Calculated properties

crystal; space group; functional; calculated energy band gap [eV]
InMnRh₂; P4/mmm; PBEsol; 0.0